Computed values

Within r²SCAN, Pd at the coincidence interface of Cu(111) with Al-terminated α-Al2O3(0001) (most stable site, one solute atom per 0.72 nm², matched at 13:4 surface cells, rotated by 13.9°, Al2O3 strained by -4.2% and -4.2%) (remark: an idealized interface, with no sites tried inside the Al2O3) is found to have a d_min(Pd-Al) at the Pd solute of 2.54 Å, a d_min(Pd-Cu) at the Pd solute of 2.55 Å, a d_min(Pd-O) at the Pd solute of 3.42 Å, a Bader charge of the Pd solute of -0.76 e and a Voronoi polyhedral volume of the Pd solute atom of 13.4 Å3.
Pd substituting on the Al site at the (211) twin interface in the θ phase CuAl2 (most stable site, one solute atom per 0.74 nm²) was studied in r²SCAN, where its d_min(Pd-Al) at the Pd solute equals 2.53 Å, its d_min(Pd-Cu) at the Pd solute equals 2.72 Å, its Bader charge of the Pd solute equals -1.72 e and its Voronoi polyhedral volume of the Pd solute atom equals 15.4 Å3.